Calculated properties

According to PBEsol, Hf3Pd5 (P4/mmm) has an elastic constant C33 of 290.1 GPa, an elastic constant C44 of 58.84 GPa and a Poisson's ratio (Hill average) of 0.355.

At the SevenNet-0 (machine-learned potential) level, BiAlB2O6 (C2) (remark: doubtful: the cell and its end members may not have kept one structure) shows an energy of mixing from BiB3O6 and BiAl3O6 in the C2 structure of -43.09 meV/atom.

At the PBEsol level, W_Ti (site 2 of 2) in Ti3SnC (C2/m) (1 of 18 replaced) shows a density of states within about 0.4 eV of the Fermi level of 0.943 states/eV per atom.

At the r²SCAN level, neutral B_i in Y8GaSb3Te4 (R-3m) (periodic cell with 32 atoms) shows a density of states within about 0.4 eV of the Fermi level of 0.297 states/eV per atom.

At the LDA+SOC level, O_F in Hg3S2F2 (I213) (doped with 12.5% oxygen) shows a net spin moment of the cell of 0.991 μB, a largest spin moment on one atom of 0.402 μB and a largest orbital moment on one atom, in size of 0.116 μB.

According to WC, a neutral O interstitial in PoS (P1) (24-atom cell, S-rich) (remark: doubtful: it includes the strain energy of another functional's geometry) has a formation energy of -0.23 eV.

At the r²SCAN level, the (110) face of Y3Ag2Al (P4/mmm) (7.5 Å thick film) shows a surface energy of 1.16 J/m2.

At the r²SCAN level, the (110) surface of YAg2Al (Fm-3m) (4.8 Å film) shows a surface energy of 1.09 J/m2.

According to r²SCAN, Hf2AgZn2 (P4/mbm) has a lattice constant a of 6.700 Å and a lattice constant c of 3.954 Å.

According to HSEsol, Cu3NiTe2Se2 (Cmm2) has a bulk modulus of 21 GPa.

According to BLYP+D3, the (100) surface of HgZnSe2 (Pna21) (10.7 Å film) has a theoretical band gap of 1.05 eV.

At the r²SCAN level, the (0001) face of YbAl2Ge2 (P-3m1) (6.7 Å thick film) (remark: 4f levels left out) shows an ionization potential of 4.37 eV.

At the rev-vdW-DF2 level, Sr substituting for Ba (site 2 of 2) in Ba3Sc2BiO9 (P-3m1) (1 in 6) shows a density of states within about 0.4 eV of the Fermi level of 0.565 states/eV per atom.

At the r²SCAN level, LuMnRuSi2 (I-4m2) shows a lattice constant a of 3.933 Å, a lattice constant c of 10.20 Å, a density of 8.148 g/cm³, a mean distance to the nearest neighbour of 2.516 Å and a mean distance from Lu to its 16 nearest neighbours of 3.124 Å.

According to PBEsol, Li4Zn2SiGeS8 (C2) has a median energy of the optical transitions of 6.404 eV and an energy of mixing from Li2ZnSiS4 and Li2ZnGeS4 in the I-4 structure of 0.531 meV/atom.

According to r²SCAN, the (110) face of TaWSi4 (P4/mmm) (4.6 Å thick film) has a mean distance to the nearest neighbour of 2.535 Å, a distance between the film's outermost nuclei of 2.564 Å and a shortest distance between two atoms of 2.525 Å.

According to r²SCAN, Y2NiAl4Si2 (C2/m) has a lattice constant a of 5.799 Å, a lattice constant b of 5.799 Å and a lattice constant c of 10.02 Å.

According to HSE06, the (010) face of GaAl2As3 (Cmc21) (10.4 Å thick film) has a mean distance to the nearest neighbour of 2.419 Å, a distance between the film's outermost nuclei of 8.610 Å and a shortest distance between two atoms of 2.350 Å.

According to r²SCAN, the (100) surface of TaCo3 (I4/mmm) (3.6 Å film) (remark: doubtful) has a work function of 4.16 eV.

According to OFR2, Fe3Pd4Ni2 (C2/m) has a magnetic moment of 1.32 μB/atom.

According to r²SCAN, a neutral Sn-on-Ca antisite (site 1 of 4) in Ca7Sn2GeN2 (Cmmm) (24-atom cell) has a density of states within about 0.4 eV of the Fermi level of 0.190 states/eV per atom.

At the PBEsol level, a (010) film of Ti2Al (about 9 Å thick, with Cd for the outermost Al) shows a magnetic moment of 0.06 μB/atom.

According to r²SCAN, As_Cd in rocksalt cadmium selenide (1 of 16 replaced) has a density of states within about 0.4 eV of the Fermi level of 0.099 states/eV per atom.

According to LDA, the (101) surface of CaSc4Zn5 (P4/mmm) (6.6 Å film) (remark: doubtful: it includes the strain energy of another functional's geometry) has a surface energy of 1.59 J/m2.